Calculated properties

With r2SCAN, we obtain for orthorhombic C1 Hf1 La1 [Pmmn, no. 59] a formation energy of -0.53 eV atom⁻¹. With r2SCAN+rVV10, we obtain for cubic Ca1 O4 V2 [Fd-3m, no. 227] a formation energy of -2.80 eV atom⁻¹.